DFT results

When the orthorhombic Ir3Si4 (100)/orthorhombic CaSO4 (001) interface is calculated with r2SCAN+rVV10 with HSE06 band edges (remark: this method failed a lab check: a barrier's change between two metals on one substrate), the electron barrier is 2.94 eV and the hole barrier is 5.27 eV.
We ran a dielectric-dependent hybrid + spin-orbit coupling on the BaZr0.75Ti0.25O3/YScO3 heterojunction, (001) orientation, at the in-plane lattice constant of PrScO3 and found that its hole barrier from the first layer into the second is -0.155 eV, its calculated first layer's gap is 4.411 eV and its calculated second layer's gap is 6.354 eV.
When the Zn (0001)–lithium niobate-structured LiTaO3 (10−10) interface is calculated with r2SCAN+rVV10 with HSE06 band edges, the electron barrier is 0.86 eV.
We ran r2SCAN+rVV10 on 1L-BiITe/1L-WSeS and found that its binding energy is 14.08 meV/Å², its spacing is 3.504 Å and its interface dipole is -0.042 eV.
We ran r2SCAN+rVV10 with HSE06 band edges on monoclinic Cu2SiS3 (010) deposited on cubic GaSb (110) and found that its valence offset (film less substrate) is -0.75 eV and its conduction offset (film less substrate) is 1.14 eV.
When tetragonal CdSnP2 (110) deposited on cubic GaAs (110) is calculated with r2SCAN+rVV10 (remark: not checked against measurements), the valence offset (film less substrate) is -0.29 eV and the conduction offset (film less substrate) is -0.37 eV.
We ran HSE06 + spin-orbit coupling on Zn0.125Mg0.875S0.3125Se0.6875/Zn0.5Cd0.5Se on InP(001) and found that its electron barrier from the first layer into the second is -0.856 eV, its hole barrier from the first layer into the second is -0.799 eV, its calculated first layer's gap is 3.406 eV and its calculated second layer's gap is 1.751 eV.
When a TaN/InGaP2 (110) Schottky junction is calculated with r2SCAN with HSE06 band edges (remark: this method failed a lab check: a barrier's change between two contacts on one III–V crystal; this method failed a lab check: a barrier's change between two nitrides or other such compounds on Si or Ge), the electron barrier is 0.70 eV and the hole barrier is 1.04 eV.